Computed values

At the LC-ωPBE-D3(BJ)/SMD//B3LYP-D4 level, Si-Ge bond oxidation in SiGe (modeled as a Si(OH)2F-GeH3 cluster) by peracetic acid (PAA) in aqueous solution (multistep oxidation in 1 M etchant with 3 extra explicit solvent waters) (remark: this method missed its lab check) shows a ΔG of the reactant complex vs. separated reactants (25 °C) of 20.3 kJ mol⁻¹, a first transition-state free energy with respect to infinitely separated reactants (silicon–oxygen bond formation and hydrogen transfer, 25 °C) of 50.3 kJ mol⁻¹, a Gibbs free energy of the intermediate (adduct) relative to the separated reactants at 25 °C of 53.2 kJ mol⁻¹, a TS2 free energy at 25 °C referenced to infinitely separated reactants (Ge-O bond making, Si-Ge and O-O bond breaking, H transfer) of 85.8 kJ mol⁻¹ and a G_rel of the product complex (25 °C, reference: infinitely separated reactants) of -455.5 kJ mol⁻¹.
According to LC-ωPBE-D3(BJ)/SMD//B3LYP-D4, cleavage of the GeH-Ge back bond (the Ge-Ge bond) by aqueous HF2⁻ at a corner of a ten-atom Ge cluster capped with H, representing a Ge(111) face (1 M etchant, +3 explicit H2O, direct reaction, no adduct formed) (remark: this method missed its lab check) has a ΔG of the reactant complex vs. separated reactants (25 °C) of 23.1 kJ mol⁻¹, a relative Gibbs energy ΔG of the intermediate (bond cleaved, incoming group bound to the central atom, 25 °C, separated reactants as zero) of 167.9 kJ mol⁻¹, a Gibbs energy ΔG of transition state 2 (transfer of hydrogen) relative to the infinitely separated reactants at 25 °C of 159.9 kJ mol⁻¹ and a G_rel of the product complex (25 °C, reference: infinitely separated reactants) of 64.1 kJ mol⁻¹.
At the PBE0-D3(BJ)/SMD//B3LYP-D4 level, the aqueous cleavage of the Si-O bond of Si(OH)-O at a corner of the cube Si8O12, whose other corners bear H (a cluster model of SiO2) by acid hydrolysis with H3O⁺ (associative pathway, 3 additional explicit waters, etchant concentration 1 mol/L) (remark: this method missed its lab check; probably too high, as the hydronium must stay beside the bond) shows a ΔG of the reactant complex vs. separated reactants (25 °C) of 32.3 kJ mol⁻¹, a first transition-state free energy with respect to infinitely separated reactants (silicon–oxygen bond formation and hydrogen transfer, 25 °C) of 81.8 kJ mol⁻¹, a ΔG of the first intermediate (adduct) vs. separated reactants at 25 °C of 82.0 kJ mol⁻¹, a Gibbs free energy of the second intermediate (adduct) relative to the separated reactants at 25 °C of 99.0 kJ mol⁻¹, a G(TS3, Si-O breaking) − ΣG(isolated reactants) at 25 °C of 100.8 kJ mol⁻¹ and a G_rel of the product complex (25 °C, reference: infinitely separated reactants) of 44.5 kJ mol⁻¹.
At the ωB97M-V/C-PCM//B3LYP-D4 level, the aqueous cleavage of the Sn-O bond of Sn(CH3)(OH)2-OSn(OH)2CH3 (a cluster model of a tin-oxo resist) by F⁻ (plus 3 explicit H2O, etchant conc. 1 M, route beginning with attachment of the incoming group to the metal) (remark: this method missed its lab check; includes the metal's uptake of water; the metal may hold too few waters; forms with a further bridge, which can be much lower, were left out) shows a ΔG of the reactant complex vs. separated reactants (25 °C) of -27.9 kJ mol⁻¹, a Gibbs free energy of TS2 (Sn–O bond cleavage) relative to the separated reactants at 25 °C of -15.6 kJ mol⁻¹ and a G_rel of the product complex (25 °C, reference: infinitely separated reactants) of -30.2 kJ mol⁻¹.
According to r2SCAN-D4/SMD//B3LYP-D4, the aqueous cleavage of the Si-Si bond of SiH3-SiH3 (a cluster model of silicon) by NH2O⁻ (3 further explicit waters, etchant at 1 mol/L, associative path) (remark: this method missed its lab check) has a ΔG of the reactant complex vs. separated reactants (25 °C) of 20.2 kJ mol⁻¹, a ΔG of the first intermediate (adduct) vs. separated reactants at 25 °C of 9.8 kJ mol⁻¹, a ΔG of the second intermediate vs. separated reactants (bond broken, new group bound to the center, 25 °C) of 50.6 kJ mol⁻¹, a Gibbs energy ΔG of transition state 3 (hydrogen transfer step) with respect to infinitely separated reactants at 25 °C of 43.4 kJ mol⁻¹ and a G_rel of the product complex (25 °C, reference: infinitely separated reactants) of -66.0 kJ mol⁻¹.
According to ωB97M-V/C-PCM//B3LYP-D4, the aqueous cleavage of the B-O bond of BF2-OSi(OH)3 (a cluster model of borosilicate glass) by F⁻ with NH4⁺ (associative route in 1 M pre-associated etchant with 3 extra explicit solvent waters) (remark: this method missed its lab check) has a ΔG of the reactant complex vs. separated reactants (25 °C) of 13.8 kJ mol⁻¹, a Gibbs free energy of the intermediate (adduct) relative to the separated reactants at 25 °C of -53.7 kJ mol⁻¹, a Gibbs energy of the second transition state relative to the separated reactants (B-F forms, B-O breaks and H transfer, 25 °C) of 28.2 kJ/mol and a G_rel of the product complex (25 °C, reference: infinitely separated reactants) of -68.8 kJ mol⁻¹.
According to ωB97M-V/C-PCM//B3LYP-D4, the aqueous cleavage of the In-N bond of In(OH)2(H2O)-NHIn(OH)2(H2O) (a cluster model of InN) by acid hydrolysis with H3O⁺ (3 further explicit waters, etchant at 1 mol/L, hydrolysis) (remark: this method missed its lab check; includes the metal's uptake of water; the metal may hold too few waters; forms with a further bridge, which can be much lower, were left out) has a ΔG of the reactant complex vs. separated reactants (25 °C) of -109.1 kJ mol⁻¹, a free energy of the activated complex relative to the isolated reactants, In-N rupture and H transfer, 25 °C of -29.8 kJ mol⁻¹ and a G_rel of the product complex (25 °C, reference: infinitely separated reactants) of -123.0 kJ mol⁻¹.
According to r2SCAN-D4/SMD//B3LYP-D4, the aqueous cleavage of the Ti-O bond of TiF3-OSi(OH)3 (a cluster model of a silicate of Ti) by H3PO4 (3 further explicit waters, etchant at 1 mol/L, a path on which the metal first binds the new group) (remark: this method missed its lab check; includes the metal's uptake of water; the metal may hold too few waters; forms with a further bridge, which can be much lower, were left out) has a ΔG of the reactant complex vs. separated reactants (25 °C) of -41.5 kJ mol⁻¹, a G(TS1) − G(separated reactants) for Ti–O formation at 25 °C of -18.3 kJ mol⁻¹, a ΔG of the first intermediate (bond unbroken, new non-aqua ligand on the metal) vs. separated reactants at 25 °C of -58.3 kJ mol⁻¹, a Gibbs energy ΔG of transition state 2 (transfer of hydrogen) relative to the infinitely separated reactants at 25 °C of -43.1 kJ mol⁻¹, a Gibbs free energy of the second intermediate (bond intact, new non-water ligand on the metal) relative to the separated reactants at 25 °C of -41.2 kJ mol⁻¹ and a G(TS3, Ti-O breaking) − ΣG(isolated reactants) at 25 °C of -7.3 kJ mol⁻¹.